WMoSe4 (space group #187), (0001) plane strained biaxially by +1.6%, remaining dimensions unchanged by LDA => electron band mass 0.53 m_0
Ga5AlSb6 (space group #156), P = 6 GPa by r2SCAN (remark: doubtful) => electron band mass 0.12 m_0